First-principles data

| formula | system | functional | d_avg(Y–N) [angstrom] | d_avg(Y–C) [angstrom] | intermolecular d_min(H···H) [angstrom] | smallest intermolecular C–H separation [angstrom] | intermolecular d_min(C···C) [angstrom] |
|---|---|---|---|---|---|---|---|
| solid Y(hmds)(C10H9)2 (C10H9 has SMILES Cc1cc2cccc[c-]2c1) | molecular solid, P21/c, 4 f.u. per primitive cell, assumed isostructural with the gadolinium analogue | rev-vdW-DF2 | 2.213 | 2.678 | 2.04 | 2.80 | 3.42 |